Simulation summary

MoTe3S8 [R-3m] by HISS => theoretical band gap 0.0 eV
Y2AsTe [R3m] by r2SCAN+SOC => formation energy -1.7 eV per atom